r2SCAN+U gives CuCr(PO4)2 (P21/m) a square root of the per-axis mean-square displacement (MSD) of Cu at 0 K of 0.039 angstrom, a square root of the per-axis mean-square displacement (MSD) of Cr at 0 K of 0.037 angstrom, a square root of the per-axis mean-square displacement (MSD) of P at 0 K of 0.039 angstrom and a square root of the per-axis mean-square displacement (MSD) of O at 0 K of 0.055 angstrom. r2SCAN+rVV10 gives orthorhombic K2Mn3Te4 (Ibam) a square root of the per-axis mean-square displacement (MSD) of K at 0 K of 0.073 angstrom, a square root of the per-axis mean-square displacement (MSD) of Mn at 0 K of 0.052 angstrom and a square root of the per-axis mean-square displacement (MSD) of Te at 0 K of 0.045 angstrom. r2SCAN+U gives PbFeP2O7 (P21/c) a square root of the per-axis mean-square displacement (MSD) of Pb at 0 K of 0.037 angstrom, a square root of the per-axis mean-square displacement (MSD) of Fe at 0 K of 0.044 angstrom, a square root of the per-axis mean-square displacement (MSD) of P at 0 K of 0.041 angstrom and a square root of the per-axis mean-square displacement (MSD) of O at 0 K of 0.061 angstrom. r2SCAN+U predicts that monoclinic Ni2MnPtO8 (P2/m) has a square root of the per-axis mean-square displacement (MSD) of Ni at 0 K of 0.034 angstrom, a square root of the per-axis mean-square displacement (MSD) of Mn at 0 K of 0.037 angstrom, a square root of the per-axis mean-square displacement (MSD) of Pt at 0 K of 0.025 angstrom and a square root of the per-axis mean-square displacement (MSD) of O at 0 K of 0.054 angstrom.